Calculated properties

the gas-phase ion-pair formation e⁻ + GeMe2(NMe2) → GeMe(NMe2)⁺ + CH3⁻ + e⁻ by PBE0-D3(BJ)//ωB97X-D3(BJ) (remark: not checked against measurements) → thermochemical threshold energy at 0 K 9.33 eV
OH-terminated α-cristobalite SiO₂(101) bearing 4.9 single Si–OH groups per square nanometer, C atom (in C13H17Hf; bonded to H, 2 C and Hf; one of 8 alike) of the adsorbed product of the step O-H* + Hf(MeCp)2Me(OMe) → O-Hf(MeCp)2Me* + MeOH, surface coverage 0.61 nm⁻² by r²SCAN+rVV10 (remark: the product may have lower forms) → bond length C-H 1.08 Å, bond length C-C 1.42 Å, bond length C-Hf 2.49 Å, height above the adsorbate-free surface's top heavy atom 3.4 Å
3C-SiC, P-for-C substitution (P_C), Δμi = 0 for all elements, relative to the elemental phases by r²SCAN with HSE06 band edges (remark: not converged with the cell's size; not checked against measurements) → formation energy with Fermi level in mid gap 1.25 eV, most stable charge with Fermi level in mid gap 1 e
H₂S adsorption complex on clean Ru(0001), not dissociated, surface concentration 0.99E14 cm-2 by vdW-DF2 (remark: at best metastable, as a reacted form is lower in r2SCAN+rVV10) → shortest bond from adsorbate S to surface Ru 2.48 Å
Si, substitutional Al adjacent to a Ni interstitial (Al_Si–Niᵢ), charge 0, spin 1/2, about Cs symmetry, nucleus: Si with 4 Si at 2.34 to 2.36 Å, 4.51 Å from the atom with the most spin, mean of 2 alike by HSE06 (remark: the isotropic part lacks core polarization) → isotropic ²⁹Si hyperfine coupling a -16.4 MHz, axial ²⁹Si hyperfine coupling b (A∥ = a + 2b) -3.02 MHz
adsorbate-free Rh(111), simulation cell with a 0.75 nm² cross-section parallel to the surface by RPBE//r²SCAN+rVV10 (remark: r2SCAN+rVV10's magnetism here may be an artefact) → work function 4.99 eV
Si₃H₈(ads) → SiH₃SiH₂SiH₂(ads) + H(ads) on MoSi₂(112) (tetragonal, Si termination, O precoverage 12.1 nm⁻²), 1.24 nm² of surface per periodic cell by rev-vdW-DF2 (remark: not checked against measurements; the surface itself rearranges; the layer has a lower arrangement that the search missed; may include a further rebuilding of the surface) → reaction energy (each species adsorbed separately) -0.24 eV
wurtzite AlN in P63mc, vacancy of N, net spin 1 μB at charge 0 and 0 μB at charge -1 by DD-r²SCAN (remark: the spin is unsure; a lower electronic state was found; such barriers missed their lab check, and real ones can be far lower) → classical capture barrier from the configuration-coordinate curves (electron capture at charge 0) 0.03 eV, Marcus capture barrier (electron capture at charge 0) 0.03 eV